r2SCAN meta-GGA predicts that In3Ga4AlAs8 (Pm) has a calculated band gap of 0.31 eV.

MS2 predicts that monoclinic potassium pentaselenide (C2/m) has a calculated band gap of 1.09 eV.